First-principles data

tantalum hemicarbide (Ta2C) in P-3m1, Ti diffusing by the vacancy mechanism, substitutional on the Ta site, paired with V_Ta | DFT-r2SCAN | transition-state titanium magnetic moment 0 μB | relaxation volume ΔV_rel at the transition state -4.0 Å³ | nearest titanium-carbon distance at the transition state 2.10 angstrom